Calculated properties

PBEsol+D3(BJ) gives BeSnAs2 in R3m (remark: doubtful: it includes the strain energy of another functional's geometry) a formation energy from the elements of -0.04 eV per atom. PBE+rVV10L predicts that ordered Sn0.4Ge0.6Te in #12 (remark: doubtful: it includes the strain energy of another functional's geometry) has a formation energy from the elements of -0.17 eV per atom.